compound & space group & system & functional & result & experiment \\
\hline
TlPbBr3 & Cmcm & Se substituting for Br (2-fold site), 1 in 18 & RS-DDH & calculated ε(lowest unoccupied) − ε(highest occupied) 1.998 eV; net μ_spin per cell 1 μB; max. atomic spin moment ms 0.544 μB & - \\
Sr-Rh-Ga compound Sr6RhGa2 & P31m, #157 & neutral strontium vacancy (V_Sr) (12-fold site), 27 atoms/cell & HSE12s & density of electronic states g(E) within roughly 0.4 eV on either side of the Fermi level 0.574 states/eV per atom & - \\
Si & - & ruthenium on a lattice site (Ru_Si), 1 of 54 replaced & PBEsol & calculated maximum bandgap in the neighbourhood of the Fermi energy 0.314 eV; calculated ε(lowest unoccupied) − ε(highest occupied) 0.314 eV & undoped Si (cubic, Fd-3m): band gap = 1.12 eV (298 K) \\
Sr-Zn-In-Al compound Sr2Zn4InAl3 & C222, #21 & - & PBEsol & density of electronic states g(E) within roughly 0.4 eV on either side of the Fermi level 0.376 states/eV per atom & - \\